Computed values

## orthorhombic nickel trialuminide (Cmmm, orthorhombic), Cd<sub>Al</sub> (next to 10 Al and 2 Ni), 1 in 24
r2SCAN results
substitution energy E<sub>sub</sub>: 1.13 eV

## Sc2AgGeN4 (P-6m2), In substituting for Sc, 1 in 8
LDA results
remark: doubtful: it includes the strain energy of another functional's geometry
substitution energy E<sub>sub</sub>: 4.43 eV

## rhombohedral HfZrCN (R3m, rhombohedral), O<sub>C</sub>, 1 in 7
MACE-MPA-0 (machine-learned potential) results
substitution energy E<sub>sub</sub>: -3.45 eV

## monoclinic PtPdSe<sub>3</sub>S (P2<sub>1</sub>, monoclinic), N<sub>S</sub>, 1 in 4
rev-vdW-DF2 results
substitution energy E<sub>sub</sub>: 2.57 eV

## hexagonal molybdenum mononitride (P6<sub>3</sub>/mmc, hexagonal), Nb<sub>Mo</sub> (site 1 of 2), under -0.8% of biaxial strain in the (0001) plane, 1 in 16
PET-OMat-S (machine-learned potential) results
substitution energy E<sub>sub</sub>: -1.27 eV

## orthorhombic SRO (Imma, orthorhombic), K<sub>Sr</sub>, 1 in 6
PBEsol results
substitution energy E<sub>sub</sub>: 2.98 eV

## tetragonal TaNbRu<sub>6</sub> (P4/mmm, tetragonal), Pd<sub>Ru</sub> (next to 8 Ru and 4 Ta), 1 in 24
PET-OMat-S (machine-learned potential) results
substitution energy E<sub>sub</sub>: -0.39 eV

## InGaAl₂O₆ (R3, no. 146), cadmium on the gallium site (Cd_Ga), 1 of 4 replaced
PBEsol results
substitution energy E<sub>sub</sub>: 4.08 eV

## monoclinic H<sub>4</sub>MgZnO<sub>4</sub> (C2/m, monoclinic), Ga<sub>Mg</sub>, 1 in 4
PET-OMat-S+D3(BJ) (machine-learned potential) results
substitution energy E<sub>sub</sub>: 3.40 eV

## Nb2WMoS8 (Pmm2), In substituting for Nb (site 2 of 2), 1 in 4
LDA results
remark: doubtful: it includes the strain energy of another functional's geometry
substitution energy E<sub>sub</sub>: 4.65 eV

## cubic MoCoSi (F-43m, cubic), Nb<sub>Mo</sub>, 1 in 8
PET-OMat-S (machine-learned potential) results
substitution energy E<sub>sub</sub>: -1.21 eV

## trigonal WMoS<sub>2</sub>Te<sub>2</sub> (P3m1, trigonal), As<sub>Te</sub> (next to 3 W), 1 in 8
MACE-MPA-0+D3(BJ) (machine-learned potential) results
substitution energy E<sub>sub</sub>: -0.23 eV

## Pt<sub>2</sub>SSe<sub>2</sub>Te, Ga<sub>Pt</sub> (next to 3 Se and 3 Te) in a sheet, 1 in 8
PET-OMAD-S (machine-learned potential) results
remark: doubtful: it includes the strain energy of another functional's geometry
substitution energy E<sub>sub</sub>: 0.15 eV

## rhombohedral Si<sub>4</sub>Ge<sub>3</sub>C (R3m, rhombohedral), Co<sub>Si</sub> (site 2 of 2), under +3% of biaxial strain in the (111) plane, 1 in 16
PBE results
remark: doubtful: it includes the strain energy of another functional's geometry
substitution energy E<sub>sub</sub>: 0.54 eV

## BiSbS2I2 (Pmc21), Sn substituting for Bi, 1 in 4
LDA results
remark: doubtful: it includes the strain energy of another functional's geometry
substitution energy E<sub>sub</sub>: 0.49 eV

## VTiCN (R3m), Nb substituting for Ti, 1 in 7
AM05 results
remark: doubtful: it includes the strain energy of another functional's geometry
substitution energy E<sub>sub</sub>: 1.36 eV

## tetragonal YSc<sub>2</sub>InN<sub>4</sub> (I-4m2, tetragonal), Sn<sub>In</sub>, 1 in 4
PBE results
substitution energy E<sub>sub</sub>: 0.63 eV

## tetragonal Ni<sub>6</sub>InAs (P4/mmm, tetragonal), Hg<sub>In</sub>, 1 in 4
LDA results
remark: doubtful: it includes the strain energy of another functional's geometry
substitution energy E<sub>sub</sub>: 0.94 eV

## K$_{6}$Cl$_{5}$Br (P2/m), Rb at the K position (site 4 of 4), site fraction 1/12
PBE results
substitution energy E<sub>sub</sub>: 0.04 eV

## η2-AlCu (C2/m), Au substituting for Cu (site 3 of 3), 1 in 15
AM05 results
remark: doubtful: it includes the strain energy of another functional's geometry
substitution energy E<sub>sub</sub>: -0.12 eV

## LaCuOSe (P4/nmm), Pb substituting for La, 1 in 8
RPBE results
remark: doubtful: it includes the strain energy of another functional's geometry
substitution energy E<sub>sub</sub>: 5.50 eV

## orthorhombic Sc<sub>2</sub>In<sub>2</sub>AlGaN<sub>6</sub> (Pmm2, orthorhombic), Sn<sub>In</sub> (site 2 of 2), 1 in 4
AM05 results
remark: doubtful: it includes the strain energy of another functional's geometry
substitution energy E<sub>sub</sub>: 1.25 eV

## laitakarite (Bi<sub>4</sub>Se<sub>3</sub>) (R-3m, rhombohedral), N<sub>Se</sub> (3-fold site), 1 in 12
PET-MAD-S 1.6+D3(BJ) (machine-learned potential) results
substitution energy E<sub>sub</sub>: 2.33 eV

## SnGe2O6 (C2/c), Bi substituting for Sn, 1 in 4
r2SCAN+rVV10 results
remark: doubtful: it includes the strain energy of another functional's geometry
substitution energy E<sub>sub</sub>: 2.86 eV

## tetragonal InGa<sub>2</sub>P<sub>2</sub>As (I-4m2, tetragonal), Ge<sub>As</sub>, 1 in 5
PBE results
substitution energy E<sub>sub</sub>: 1.38 eV

## trigonal Mo<sub>2</sub>SSe<sub>2</sub>Te (P3m1, trigonal), Sb<sub>Te</sub>, under +1.6% of biaxial strain in the (0001) plane, 1 in 4
optB86b-vdW results
remark: doubtful: it includes the strain energy of another functional's geometry
substitution energy E<sub>sub</sub>: 1.01 eV

## monoclinic GeSi<sub>3</sub> (Pm, monoclinic), P<sub>Si</sub> (site 2 of 9), 1 in 18
PET-OMat-S (machine-learned potential) results
substitution energy E<sub>sub</sub>: 0.21 eV

## rock-salt HfN (Fm-3m), C substituting for N, 1 in 16
MACE-MPA-0 (machine-learned potential) results
substitution energy E<sub>sub</sub>: 1.09 eV

## triclinic W<sub>2</sub>MoGeSi<sub>5</sub> (P1, triclinic), In<sub>Ge</sub>, 1 in 4
PBE results
remark: doubtful: it includes the strain energy of another functional's geometry
substitution energy E<sub>sub</sub>: 1.60 eV

## trigonal W<sub>4</sub>S<sub>7</sub>Te (P3m1, trigonal), Sc<sub>W</sub> (site 4 of 4), 1 in 12
PET-OMat-S+D3(BJ) (machine-learned potential) results
substitution energy E<sub>sub</sub>: -0.47 eV

## Ga2SbAs (Pmm2), Bi substituting for As (site 2 of 2), 1 in 6
SevenNet-l3i5 (machine-learned potential) results
substitution energy E<sub>sub</sub>: 0.87 eV

## B32 lithium aluminide, Cu<sub>Li</sub>, 1 in 16
PET-MAD-S 1.6 (machine-learned potential) results
substitution energy E<sub>sub</sub>: 0.67 eV